We ran r²SCAN+rVV10 on the reaction HCl(g) → HCl(surface, split or whole) on HCl/m-WO3(001) at a coverage of 3.7 HCl per nm², starting from the clean surface (A = 1.08 nm² per surface cell) (remark: not checked against measurements) and found that its cumulative average reaction energy up to this coverage, starting from zero is -0.93 eV and its incremental reaction energy, averaged from 2.8 per nm² up to this coverage is -0.95 eV.
When the reaction HI(g) → I(surface) + 1/2 H2(g) on I-covered Ge(100) at 12.5 I atoms/nm², starting from the clean p(2×2) buckled-dimer surface (A = 1.28 nm² per surface cell) is calculated with rev-vdW-DF2//r²SCAN+rVV10 (remark: r2SCAN+rVV10 missed its lab check on metals; a lower structure may exist; a rebuilt layer, which a real surface needn't reach), the cumulative average reaction energy up to this coverage, starting from zero is -0.96 eV.
When the reaction 1/2 O2(g) → O(surface) on initially clean NiSi(010) (Pnma setting, b the shortest axis) after adsorption of 7.1 O/nm² (A = 1.13 nm² per surface cell) is calculated with r²SCAN+rVV10 (remark: not checked against measurements; a rebuilt layer, which a real surface needn't reach; the starting surface has a lower form), the cumulative average reaction energy up to this coverage, starting from zero is -4.04 eV and the incremental reaction energy, averaged from 3.5 per nm² up to this coverage is -4.20 eV.
When the reaction HF(g) → F(surface) + 1/2 H2(g) on originally adsorbate-free Si(111) in the (2×2) adatom/rest-atom reconstruction, with 7.8 F nm⁻² added by adsorption (A = 1.53 nm² per surface cell) is calculated with RPBE//r²SCAN+rVV10 (remark: r2SCAN+rVV10 missed its lab check on metals; a rebuilt layer, which a real surface needn't reach), the cumulative average reaction energy up to this coverage, starting from zero is -1.55 eV.
When the reaction O(surface) + H2S(g) → S(surface) + H2O(g) on initially clean amorphous Al2O3 with 9.9 O atoms per nm² replaced by S (A = 1.11 nm² per surface cell) is calculated with HSE06//r²SCAN+rVV10 (remark: not checked against measurements; a rebuilt layer, which a real surface needn't reach; one patch of a glass that a learned potential made; the slab may be too thin), the cumulative average reaction energy up to this coverage, starting from zero is 0.65 eV and the incremental reaction energy, averaged from 7.2 per nm² up to this coverage is 0.85 eV.
When the reaction OH(surface) + 1/2 Br2(g) → Br(surface) + 1/2 O2(g) + 1/2 H2(g) on GaN(10-10):OH,H (one OH per top Ga, one H per top N) with 1.0 OH nm⁻² → Br (A = 0.99 nm² per surface cell) is calculated with r²SCAN+rVV10 (remark: not checked against measurements), the cumulative average reaction energy up to this coverage, starting from zero is 1.27 eV.
When the reaction HF(g) → HF(surface, split or whole) on clean 4H-SiC(11-20) after uptake of 7.5 HF/nm² (A = 1.07 nm² per surface cell) is calculated with HSE06//r²SCAN+rVV10 (remark: r2SCAN+rVV10 missed its lab check on metals), the cumulative average reaction energy up to this coverage, starting from zero is -3.86 eV and the incremental reaction energy, averaged from 3.7 per nm² up to this coverage is -3.85 eV.
We ran (RPA+rSE)@PBEsol//r²SCAN+rVV10 on the reaction HBr(g) → HBr(surface, split or whole) on HBr-covered tetragonal SrTiO3(001), SrO-terminated, at 2.5 HBr per nm², starting from the bare surface (A = 1.21 nm² per surface cell) (remark: not checked against measurements; rSE may overbind here) and found that its cumulative average reaction energy up to this coverage, starting from zero is -2.33 eV.
We ran RPBE//r²SCAN+rVV10 on the reaction HF(g) → F(surface) + 1/2 H2(g) on Nb(110) surface carrying 4.3 adsorbed fluorine atoms per nm², with no termination before adsorption (A = 0.92 nm² per surface cell) (remark: r2SCAN+rVV10 missed its lab check) and found that its cumulative average reaction energy up to this coverage, starting from zero is -1.68 eV.
We ran RPBE//r²SCAN+rVV10 on the reaction 1/2 H2(g) → H(surface) on initially bare bixbyite In2O3(111) surface at hydrogen coverage of 20.3 atoms nm⁻² (A = 1.78 nm² per surface cell) (remark: not checked against measurements; a rebuilt layer, which a real surface needn't reach; electrons probably enter the slab's conduction band, so it's sensitive to the cell and method) and found that its incremental reaction energy, averaged from 13.5 per nm² up to this coverage is 0.44 eV.
We ran r²SCAN+rVV10 on the reaction 1/2 O2(g) → O(surface) on 1.6 O atoms nm⁻² on initially bare Si0.5Ge0.5(100) with p(2×2) buckled dimers (A = 1.23 nm² per surface cell) (remark: this method missed its lab check on metals; a rebuilt layer, which a real surface needn't reach; one random arrangement of the alloy) and found that its cumulative average reaction energy up to this coverage, starting from zero is -3.89 eV and its incremental reaction energy, averaged from 0.8 per nm² up to this coverage is -3.94 eV.
We ran r²SCAN+rVV10 on the reaction HCl(g) → Cl(surface) + 1/2 H2(g) on Ir(100) surface carrying 10.2 adsorbed chlorine atoms per nm², with no termination before adsorption (A = 1.18 nm² per surface cell) (remark: this method missed its lab check) and found that its cumulative average reaction energy up to this coverage, starting from zero is -0.97 eV.
We ran RPBE//r²SCAN+rVV10 on the reaction OH(surface) + HF(g) → F(surface) + H2O(g) on hydroxylated monoclinic ZrO2(001), with 7.5 bridging OH per nm², after replacing 3.7 OH per nm² by F (A = 1.07 nm² per surface cell) (remark: not checked against measurements) and found that its cumulative average reaction energy up to this coverage, starting from zero is -0.57 eV and its incremental reaction energy, averaged from 1.9 per nm² up to this coverage is -0.55 eV.